First-principles data

| formula | case | method | remark | result |
|---|---|---|---|---|
| wurtzite Al0.67Sc0.33N with Mg on 2.08% of the cation sites and Hf on 2.08% of the cation sites | stress-free, one quasi-random Al30Sc16HfMgN48 cell, uniform polarization reversal through the layered hexagonal structure | r²SCAN+rVV10 | not checked against measurements | energy barrier for polarization reversal 68.7 meV per formula unit; energy offset of the reversed-polarization state from the starting state, without dopant migration 4.6 meV per formula unit; spontaneous polarization Ps (half the switched charge along c) 107.0 μC/cm² |
| polar orthorhombic (Pca21) Hf0.5Zr0.5O2 with Ce on 12.5% of the cation sites | stress-free, one quasi-random Hf14Zr14Ce4O64 cell, uniform polarization reversal with oxygen crossing the cation planes, through Pbcm | LDA | not checked against measurements | energy barrier for polarization reversal 146.7 meV per formula unit; energy offset of the reversed-polarization state from the starting state, without dopant migration 0.1 meV per formula unit; spontaneous polarization Ps (half the switched charge along c) 71.4 μC/cm² |
| C-substituted Pca2₁ Hf0.5Zr0.5O2, 6.25% of cation sites | stress-free, one quasi-random Hf15Zr15C2O64 cell, uniform polarization reversal with oxygen crossing the cation planes, through Pbcm | LDA | not checked against measurements | energy barrier for polarization reversal 219.1 meV per formula unit; energy offset of the reversed-polarization state from the starting state, without dopant migration -1.7 meV per formula unit; spontaneous polarization Ps (half the switched charge along c) 71.8 μC/cm² |
| polar orthorhombic (Pca21) HfO2 | (111) film at +1% biaxial strain, lowest unconstrained path found for polarization reversal in 32 formula units | HSE06 on r²SCAN+rVV10 geometries | not checked against measurements | energy barrier for polarization reversal 70.0 meV per formula unit |
| Pca2₁ ZrO2 with Ca on 3.12% and Mo on 3.12% of the cation sites | stress-free, one quasi-random Zr30CaMoO64 cell, uniform polarization reversal with the polar and spacer layers swapping roles | HSE06 on r²SCAN+rVV10 geometries | not checked against measurements | energy barrier for polarization reversal 26.2 meV per formula unit |
| Pca2_1 Hf0.5Zr0.5O2:(La,Sc) with 3.12% La and 3.12% Sc on the cation sublattice and 1.56% charge-compensating V_O on the O sublattice | stress-free, one quasi-random Hf15Zr15LaScO63 cell, uniform polarization reversal through the tetragonal structure | PBEsol | not checked against measurements; the tetragonal structure is distorted | energy barrier for polarization reversal 51.6 meV per formula unit; energy offset of the reversed-polarization state from the starting state, without dopant migration 23.3 meV per formula unit; spontaneous polarization Ps (half the switched charge along c) 49.1 μC/cm² |
| polar orthorhombic (Pca21) Hf0.5Zr0.5O2 with Ta on 3.12% of the cation sites and N on 1.56% of the anion sites | stress-free, one quasi-random Zr16Hf15TaO63N cell, uniform polarization reversal with the polar and spacer layers swapping roles | LDA | not checked against measurements; the band's highest image may be no saddle; another path to the same state is lower | energy barrier for polarization reversal 140.9 meV per formula unit |
| wurtzite polymorph of ZnO missing 6.25% of its lattice oxygen with the resulting vacancies uncompensated | stress-free, Zn48O45 cell, uniform polarization reversal through the layered hexagonal structure | LDA | not checked against measurements | energy barrier for polarization reversal 139.2 meV per formula unit; energy offset of the reversed-polarization state from the starting state, without dopant migration 0.0 meV per formula unit; spontaneous polarization Ps (half the switched charge along c) 89.8 μC/cm² |
| polar orthorhombic Hf0.5Zr0.5O2 (space group 29) with cation-site In at 12.5% and compensating O vacancies on 3.12% of the O sublattice | stress-free, one quasi-random Hf14Zr14In4O62 cell, lowest unconstrained path found for polarization reversal in 32 formula units | PBEsol | not checked against measurements | energy barrier for polarization reversal 22.0 meV per formula unit |
| w-GaN:Yb with Yb at 8.33% of cation sites | stress-free, one quasi-random Ga44Yb4N48 cell, uniform polarization reversal through the layered hexagonal structure | LDA | not checked against measurements | energy barrier for polarization reversal 407.7 meV per formula unit; energy offset of the reversed-polarization state from the starting state, without dopant migration 0.1 meV per formula unit; spontaneous polarization Ps (half the switched charge along c) 130.7 μC/cm² |
| polar Pca21 HfO2 containing 6.25 Al atoms per 100 cation sites and 1.56 compensating vacancies per 100 O sites (dopants successively filling adjacent cation sheets normal to [001]) | stress-free, Hf30Al2O63 cell, lowest unconstrained path found for polarization reversal in 32 formula units | LDA | not checked against measurements | energy barrier for polarization reversal 50.6 meV per formula unit |
| polar orthorhombic (Pca21) Hf0.5Zr0.5O2 with Ge on 6.25% of the cation sites | (111) film at +2% biaxial strain, one quasi-random Hf15Zr15Ge2O64 cell, lowest unconstrained path found for polarization reversal in 32 formula units | HSE06 on r²SCAN+rVV10 geometries | not checked against measurements | energy barrier for polarization reversal 19.3 meV per formula unit |